Simulation summary

According to HSE06-D3(BJ)//r2SCAN+rVV10, the etch step (*Ge)(*GeH)GeCl2 + HCl(g) → (*GeH)GeCl3 + *GeH (HCl breaking the Ge-Ge back bond; once the site has reacted with 1 HCl) on Ge(110) surface with each topmost Ge atom bonded to one H atom (1.36 nm² surface cell) (remark: its k-points omit Γ, so the gap may be too wide; the group breaks off before the etchant binds) has a theoretical gap of the thin slab with its surface states (at the transition state) of 0.80 eV.
According to HSE06-D3(BJ)//r2SCAN+rVV10, the etch step H(g) → H (on the site's neighbour N), with the surface's Si-N parted (the first reaction of H• near the Si-N back bond of (*N)2SiF2; once the site has reacted with 1 HF) on amorphous Si3N4 surface bearing 4.3 fluorine atoms and 4.3 NH groups per square nanometer (near the site: one N that starts bonded to Si at 1.72, Si at 1.74 and Si at 1.77 Å, 1.16 nm² cell) (remark: its edge-sharing tetrahedra may be unusually reactive; one patch of a glass that a learned potential made; one site of one small amorphous model; the surface is metastable, as it has a lower form) has a theoretical gap of the thin slab with its surface states (with the products adsorbed) of 2.44 eV.
According to HSE06-D3(BJ)//r2SCAN+rVV10, the etch step (*O)3SiCl + HCl(g) → (*O)2SiCl2 + *OH (HCl breaking the Si-O back bond) on α-cristobalite SiO2(101) with 4.9 Cl per nm² (1.63 nm² cell) has a theoretical gap of the thin slab with its surface states (before the step) of 7.76 eV, a highest occupied level of the slab (before the step, relative to vacuum) of -9.27 eV, a lowest unoccupied level of the slab (before the step, relative to vacuum) of -1.51 eV, a theoretical gap of the thin slab with its surface states (at the transition state) of 6.40 eV and a theoretical gap of the thin slab with its surface states (with the products adsorbed) of 7.39 eV.
According to HSE06-D3(BJ)//r2SCAN+rVV10, the reaction SiH4(g) → SiH3* + H* (dissociative adsorption) at the two atoms of one dimer (bare As and bare As) on clean AlAs(001) with the β form of the centred (4×4) reconstruction (middle dimer in the block, 1.28 nm² in-plane cell) (remark: its k-points omit Γ, so the gap may be too wide; other bonds change too) has a theoretical gap of the thin slab with its surface states (with the products adsorbed) of 1.29 eV.
According to HSE06-D3(BJ)//r2SCAN+rVV10, the etch step F2(g) → F (on the site's neighbour Si) + F (on the site's own Si), with the surface's Si-Si parted (the first reaction of F2 near the Si-Si back bond of (*Si)(*SiH)SiF2; once the site has reacted with 1 HF) on Si(110), with one H on each top Si atom (1.25 nm² cell) (remark: its k-points omit Γ, so the gap may be too wide) has a theoretical gap of the thin slab with its surface states (before the step) of 2.49 eV, a highest occupied level of the slab (before the step, relative to vacuum) of -5.75 eV, a lowest unoccupied level of the slab (before the step, relative to vacuum) of -3.26 eV and a theoretical gap of the thin slab with its surface states (with the products adsorbed) of 2.50 eV.
At the HSE06-D3(BJ)//r2SCAN+rVV10 level, the etch step *Ga + *SbH2 + HCl(g) → *Ga-Cl + SbH3(g) (HCl turning SbH2 into SbH3; once the site has reacted with 2 HCl) on bare (110)-oriented GaSb substrate (1.58 nm² surface cell) (remark: its k-points omit Γ, so the gap may be too wide) shows a theoretical gap of the thin slab with its surface states (before the step) of 1.66 eV, a highest occupied level of the slab (before the step, relative to vacuum) of -5.64 eV, a lowest unoccupied level of the slab (before the step, relative to vacuum) of -3.98 eV, a theoretical gap of the thin slab with its surface states (after the step, with any gaseous product gone) of 1.63 eV, a highest occupied level of the slab (after the step, with any gaseous product gone, relative to vacuum) of -5.86 eV and a lowest unoccupied level of the slab (after the step, with any gaseous product gone, relative to vacuum) of -4.23 eV.
At the HSE06-D3(BJ)//r2SCAN+rVV10 level, the reaction O-H* + (O)2InMe* → (O)3In* + CH4 (later ligand exchange; following O-H* + InMe3 → O-InMe2* + CH4 and then O-H* + O-InMe2* → (O)2InMe* + CH4; the grafted In is bonded to two O and one OH of the surface) on hydroxylated α-Al2O3(0001), with 15.3 bridging OH per nm² (1.37 nm² cell) shows a theoretical gap of the thin slab with its surface states (before the step) of 5.35 eV, a highest occupied level of the slab (before the step, relative to vacuum) of -6.22 eV, a lowest unoccupied level of the slab (before the step, relative to vacuum) of -0.87 eV, a theoretical gap of the thin slab with its surface states (at the transition state) of 4.97 eV, a theoretical gap of the thin slab with its surface states (after the step, with any gaseous product gone) of 4.64 eV and a highest occupied level of the slab (after the step, with any gaseous product gone, relative to vacuum) of -6.46 eV.
According to HSE06-D3(BJ)//r2SCAN+rVV10, the etch step (*Ge)2(*SiH)Ge• + SF6(g) → (*Ge)2(*SiH)GeF + SF5(g) (the dangling bond taking F from SF6) on hydrogen-passivated Si0.5Ge0.5(100)-2×1 surface with a single H bonded to every dimer atom (1.22 nm² surface cell) (remark: its k-points omit Γ, so the gap may be too wide; one random arrangement of the alloy) has a theoretical gap of the thin slab with its surface states (before the step) of 1.24 eV, a highest occupied level of the slab (before the step, relative to vacuum) of -5.15 eV, a lowest unoccupied level of the slab (before the step, relative to vacuum) of -3.92 eV, a theoretical gap of the thin slab with its surface states (at the transition state) of 1.00 eV, a theoretical gap of the thin slab with its surface states (after the step, with any gaseous product gone) of 2.04 eV and a highest occupied level of the slab (after the step, with any gaseous product gone, relative to vacuum) of -5.60 eV.
At the HSE06-D3(BJ)//r2SCAN+rVV10 level, the etch step (*Cl)2(*O)2(*OH)Zn → the surface without it + ZnCl2(g) (ZnCl2 leaving; once the site has reacted with 2 HCl) on pristine (10-10) facet of hexagonal wurtzite ZnO (1.34 nm² surface cell) (remark: the saddle covers only part of the step; the saddle may be that of another motion) shows a theoretical gap of the thin slab with its surface states (at the transition state) of 2.53 eV.